Simulation summary

Cu<sub>3</sub>N [P6<sub>3</sub>22]
functional: AM05
calculated E<sub>g</sub>: 0.00 eV
measured: Cu3N (phase not stated): optical gap = 1.48 eV (powder, direct gap, Cu second phase present)

PtRhTiZn [I-4m2]
functional: mBEEF
density of electronic states g(E) within roughly 0.2 eV on either side of the Fermi level: 0.325 states/eV per atom
avg. Fermi velocity v<sub>F</sub>: 6.219 10⁵ m/s

MgCd2Se2Te [Cm]
functional: PET-OMAD-S (machine-learned potential)
average volume per atom: 29.4 Å3/atom

InB3N4 [Cm], +1% biaxial strain in the (001) plane, other dimensions held
functional: DFT-r2SCAN
calculated smallest valence-to-conduction band gap at the same k-point: 1.002 eV